Formula  Functional  Remark  Thermochemical threshold Eth(0 K) [eV]
dipolar dissociation (DD) channel e⁻ + ZrCl3(O2CH) → [O2CH]⁻ + [ZrCl3]⁺ + e⁻ (gas phase)  r2SCAN-D4//ωB97X-D3(BJ)  not checked against measurements  9.57
gas-phase dissociative electron attachment e⁻ + Co(NMe2)2 → Co(NMe2)⁻ + NMe2  PBE0-D3(BJ)//ωB97X-D3(BJ)  not checked against measurements  2.01